Computed values

Formula	Space group	System	Method	Remark	Mean Fermi velocity [×10⁵ m/s]
alpha-ThSi2-type LaGe2	I41/amd	r2SCAN structure	r²SCAN	-	7.00
trigonal PtBi₂	#157	r2SCAN-optimized geometry	LAK	without dispersion, so weakly bound layers or chains may lie too far apart	6.36
NbRh	#10	r2SCAN-relaxed structure, b < a < c	LAK	the lattice has imaginary phonons at 295 K in one or more functionals	4.75
TiIrGe	Pnma	r2SCAN structure, axes b < a < c	r²SCAN + spin-orbit coupling	-	2.21
AgCdSb	F-43m	r2SCAN structure	r²SCAN	without dispersion, so weakly bound layers or chains may lie too far apart	9.15
ScAuAl	#190	r2SCAN-optimized geometry	r²SCAN	-	4.39
W3Ni2N	P4132	r2SCAN structure	PBEsol	-	1.83
C49 ZrSi₂	-	geometry optimized at the r²SCAN level, axis convention c < a < b	r²SCAN	-	6.85
La7Ni16	I-42m	r2SCAN structure	r²SCAN + spin-orbit coupling	-	1.85
AuCu3-type YIn₃	-	r2SCAN-optimized geometry	r²SCAN	-	9.68
Mg₂Hg	#62	r2SCAN-relaxed structure, b < a < c	LAK	-	10.8
BaAg₅	#191	r2SCAN-optimized geometry	r²SCAN + spin-orbit coupling	-	7.69
hexagonal Ni₃N	-	r2SCAN-optimized geometry	PBEsol	-	2.59
Ni2HfGa	Fm-3m	r2SCAN structure	r²SCAN	-	3.99
Cs	P63/mmc	r2SCAN structure	LAK	-	6.29
B19 MoIr	Pmma	r2SCAN structure, axes b < a < c	r²SCAN	-	6.80